DFT results

AlTi3C2 MAX phase, +4.5% shear strain between [1-100] and [0001]
functional: HSE06
computed VBM–CBM gap: 0.00 eV
experiment: unstrained AlTi3C2 (MAX phase, P63/mmc): band gap 0 eV (a metal, no gap)

hexagonal Te2Se [#186], started as P63mc
functional: HSE06+D3(BJ)
computed VBM–CBM gap: 0.79 eV

Ti2FeAuCo2Al2 [P-4m2], -1.5% biaxial strain in the (001) plane
functional: r²SCAN
density of electronic states g(E) within roughly 0.4 eV on either side of the Fermi level: 0.303 states/eV per atom
maximum atom-resolved spin moment: 1.453 Bohr magnetons

tetragonal Al2ZnTa [#139]
functional: HSE12s
Debye temperature Θ_D from the average sound velocity: 462.9 K

orthorhombic AlCo2Ta2As [#40]
functional: MACE-MPA-0 (machine-learned potential)
mean atomic volume: 15.7 Å³ per atom

NbO2, free-standing 2D crystal
functional: PBEsol
density of electronic states g(E) within roughly 0.2 eV on either side of the Fermi level: 0.905 states/eV per atom

trigonal AgNiCo8 [#156], +3% biaxial strain in the (11-20) plane
functional: PBEsol
strain perpendicular to the (11-20) plane: -1.955 %

D022 Al3V [#139], +2.4% shear strain between [100] and [001]
functional: optB88-vdW
density of electronic states g(E) within roughly 0.2 eV on either side of the Fermi level: 0.241 states/eV per atom
average band velocity magnitude at E_F: 1.956 10⁵ m/s

tetragonal AuPd12Ge3 [#123]
functional: PBEsol
density of electronic states g(E) within roughly 0.4 eV on either side of the Fermi level: 0.790 states/eV per atom

monoclinic Pt6Ba2Si [#12], on the lattice of Ca2Pt6Si
functional: HSE06
density of electronic states g(E) within roughly 0.2 eV on either side of the Fermi level: 0.211 states/eV per atom

monoclinic Sn2SrRb2S4 [#12], +2% biaxial strain in the (001) plane
functional: HSE06
longest center-to-vertex distance in the S coordination polyhedron: 3.293 Å
strain perpendicular to the (001) plane: -0.885 %

monoclinic GaYN2 [#12]
functional: r²SCAN
mean atomic volume: 12.5 Å³ per atom